When CrNF (Cmmm, #65) is calculated with DFT (PBEsol), the formation energy is -1.0 eV/atom. When CeYCu4Si2Ge2 (P4mm, #99) (superlattice with 1/1 periodicity) is calculated with DFT-LDA, the density of states within about 0.4 eV of the Fermi level is 0.770 states/eV per atom, the spin polarisation near the Fermi level is 29.33 % and the largest spin moment on one atom is 0.368 μB. We ran DFT (PBEsol) on a sheet of PbCl2 (two layers, parallel, Cl over a deeper Cl) and found that its electron affinity is 4.4 eV. When MgVAsP (P-3m1, #164) (superlattice with 4/4 periodicity) is calculated with DFT (PBE), the magnetic moment is 0.2 μB/atom. When WAl5 (P6322) is calculated with LDA (VWN), the density of states within about 0.4 eV of the Fermi level is 0.176 states/eV per atom. When Co3Ir (P63/mmc, #194) is calculated with DFT (PBE), the magnetic moment is 1.2 μB/atom. When a sheet of PtO2 (two layers, turned 180°, O over O) is calculated with HSE06@PBE, the computed smallest direct gap is 3.528 eV. When Ni7Sn2Si2 (P3m1, #156) (superlattice with 2/2 periodicity) is calculated with DFT (PBE), the density is 7.919 g/cm³, the mean distance to the nearest neighbour is 2.362 Å, the lattice constant a is 4.094 Å, the lattice constant c is 10.17 Å, the mean distance from Sn to its 8 nearest neighbours is 2.602 Å and the mean distance from Si to its 8 nearest neighbours is 2.514 Å. When KLaHf2O6 (P4/mmm) is calculated with DFT (PBEsol) (remark: doubtful), the hole mass (harmonic mean over directions) is 1.557 m_e. When NiAuMg2 (P4/mmm, #123) is calculated with DFT-LDA, the density of states within about 0.4 eV of the Fermi level is 0.463 states/eV per atom. We ran HSE06@PBE on a sheet of SnSb2Se2Te2 (two layers, parallel, Te over Sn) (remark: doubtful: the step to a band edge, which was taken from another method's bands, may not hold here) and found that its ionization potential is 4.8 eV. We ran HSE06@PBE on a sheet of CdI2 (two layers, parallel, I over a deeper I) and found that its electron affinity is 3.6 eV.